r²SCAN predicts that K₂O₅Se₂ (space group P1, triclinic) has a mean atoms-in-molecules (AIM) charge on K of 0.89 e, a mean atoms-in-molecules (AIM) charge on Se of 1.98 e and a mean atoms-in-molecules (AIM) charge on O of -1.15 e.
r2SCAN+U predicts that CrO₆PuTl (space group P3̄1c, trigonal) has a mean atoms-in-molecules (AIM) charge on Tl of 1.73 e, a mean atoms-in-molecules (AIM) charge on Cr of 1.91 e, a mean atoms-in-molecules (AIM) charge on Pu of 2.65 e and a mean atoms-in-molecules (AIM) charge on O of -1.05 e.
r²SCAN predicts that fluorite-type In₂Pt has a mean atoms-in-molecules (AIM) charge on Pt of -1.35 e and a mean atoms-in-molecules (AIM) charge on In of 0.67 e.
r²SCAN gives KBa2ReN4 (space group P21) a mean atoms-in-molecules (AIM) charge on K of 0.79 e, a mean atoms-in-molecules (AIM) charge on Ba of 1.46 e, a mean atoms-in-molecules (AIM) charge on Re of 2.17 e and a mean atoms-in-molecules (AIM) charge on N of -1.47 e.
r²SCAN gives B2 YCd (space group Pm-3m) a mean atoms-in-molecules (AIM) charge on Y of 1.51 e and a mean atoms-in-molecules (AIM) charge on Cd of -1.51 e.
r²SCAN predicts that CuPd₂Sc₃ (space group P3̄m1, trigonal) has a mean atoms-in-molecules (AIM) charge on Sc of 1.57 e, a mean atoms-in-molecules (AIM) charge on Pd of -1.74 e and a mean atoms-in-molecules (AIM) charge on Cu of -1.22 e.
r2SCAN+rVV10 gives Bi₂CLa₆N (space group Fm3̄m, cubic) a mean atoms-in-molecules (AIM) charge on La of 1.25 e, a mean atoms-in-molecules (AIM) charge on C of -2.04 e, a mean atoms-in-molecules (AIM) charge on Bi of -1.81 e and a mean atoms-in-molecules (AIM) charge on N of -1.85 e.
r²SCAN gives BaNiS₄Sc₂ (space group Cmcm, orthorhombic) a mean atoms-in-molecules (AIM) charge on Ba of 1.41 e, a mean atoms-in-molecules (AIM) charge on Ni of 0.25 e, a mean atoms-in-molecules (AIM) charge on Sc of 1.82 e and a mean atoms-in-molecules (AIM) charge on S of -1.33 e.
r²SCAN gives As₂CoLa (space group Cmmm, orthorhombic) a mean atoms-in-molecules (AIM) charge on La of 1.58 e, a mean atoms-in-molecules (AIM) charge on Co of 0.03 e and a mean atoms-in-molecules (AIM) charge on As of -0.81 e.
r²SCAN predicts that BLaPtRh₃ (space group P6/mmm, hexagonal) has a mean atoms-in-molecules (AIM) charge on La of 1.63 e, a mean atoms-in-molecules (AIM) charge on Rh of -0.32 e, a mean atoms-in-molecules (AIM) charge on Pt of -0.67 e and a mean atoms-in-molecules (AIM) charge on B of 0.01 e.
r2SCAN+rVV10 gives Br₈CaNa₃Rb₃ (space group R3̄m, rhombohedral) a mean atoms-in-molecules (AIM) charge on Rb of 0.83 e, a mean atoms-in-molecules (AIM) charge on Na of 0.88 e, a mean atoms-in-molecules (AIM) charge on Ca of 1.56 e and a mean atoms-in-molecules (AIM) charge on Br of -0.84 e.
r2SCAN+rVV10 gives Br₇TeTl₃ (space group Cm, monoclinic) a mean atoms-in-molecules (AIM) charge on Tl of 0.70 e, a mean atoms-in-molecules (AIM) charge on Te of 1.43 e and a mean atoms-in-molecules (AIM) charge on Br of -0.50 e.
r²SCAN predicts that Mn3Ni9Ga3Al (space group Pm-3m) has a mean atoms-in-molecules (AIM) charge on Mn of 0.64 e, a mean atoms-in-molecules (AIM) charge on Ni of -0.49 e, a mean atoms-in-molecules (AIM) charge on Ga of 0.27 e and a mean atoms-in-molecules (AIM) charge on Al of 1.72 e.
r2SCAN+rVV10 predicts that BaBr₂N₂ (space group P3̄m1, trigonal) has a mean atoms-in-molecules (AIM) charge on Ba of 1.59 e, a mean atoms-in-molecules (AIM) charge on N of -0.03 e and a mean atoms-in-molecules (AIM) charge on Br of -0.77 e.
r2SCAN+rVV10 gives Rb2KInCl6 (space group P21/c) a mean atoms-in-molecules (AIM) charge on Rb of 0.88 e, a mean atoms-in-molecules (AIM) charge on K of 0.85 e, a mean atoms-in-molecules (AIM) charge on In of 1.76 e and a mean atoms-in-molecules (AIM) charge on Cl of -0.73 e.
r²SCAN predicts that As₂HgLi₄ (space group R3̄m, rhombohedral) has a mean atoms-in-molecules (AIM) charge on Li of 0.87 e, a mean atoms-in-molecules (AIM) charge on Hg of -0.10 e and a mean atoms-in-molecules (AIM) charge on As of -1.69 e.
r²SCAN gives Ga₄Sn (space group I4/mmm, tetragonal) a mean atoms-in-molecules (AIM) charge on Ga of -0.08 e and a mean atoms-in-molecules (AIM) charge on Sn of 0.32 e.
r²SCAN predicts that Pd6SnSb2 (space group P-62m) has a mean atoms-in-molecules (AIM) charge on Pd of -0.28 e, a mean atoms-in-molecules (AIM) charge on Sn of 0.70 e and a mean atoms-in-molecules (AIM) charge on Sb of 0.48 e.
r²SCAN gives Ba₃Co₄Ga₄ (space group I4̄2m, tetragonal) a mean atoms-in-molecules (AIM) charge on Ba of 1.11 e, a mean atoms-in-molecules (AIM) charge on Co of -0.32 e and a mean atoms-in-molecules (AIM) charge on Ga of -0.51 e.
r2SCAN+rVV10 predicts that C₁₆H₁₈Br₂N₂Zn (space group P2₁/m, monoclinic) has a mean atoms-in-molecules (AIM) charge on N of -1.36 e, a mean atoms-in-molecules (AIM) charge on H of 0.05 e, a mean atoms-in-molecules (AIM) charge on Zn of 1.09 e, a mean atoms-in-molecules (AIM) charge on C of 0.13 e and a mean atoms-in-molecules (AIM) charge on Br of -0.62 e.
r²SCAN predicts that IrNi₂Sc₈ (space group C2/m, monoclinic) has a mean atoms-in-molecules (AIM) charge on Sc of 1.26 e, a mean atoms-in-molecules (AIM) charge on Ni of -3.10 e and a mean atoms-in-molecules (AIM) charge on Ir of -3.91 e.
r²SCAN predicts that calcium indate (CaIn₂O₄) (space group Fd3̄m, cubic) has a mean atoms-in-molecules (AIM) charge on Ca of 1.59 e, a mean atoms-in-molecules (AIM) charge on In of 1.92 e and a mean atoms-in-molecules (AIM) charge on O of -1.36 e.
r²SCAN predicts that BeSnN2 (space group Pna21) has a mean atoms-in-molecules (AIM) charge on Be of 1.73 e, a mean atoms-in-molecules (AIM) charge on Sn of 1.99 e and a mean atoms-in-molecules (AIM) charge on N of -1.86 e.
r²SCAN gives ordered Hf₀.₂₅Zr₀.₇₅As₀.₅P₀.₅ (space group P3m1, trigonal) a mean atoms-in-molecules (AIM) charge on Hf of 1.75 e, a mean atoms-in-molecules (AIM) charge on Zr of 1.68 e, a mean atoms-in-molecules (AIM) charge on As of -1.50 e and a mean atoms-in-molecules (AIM) charge on P of -1.89 e.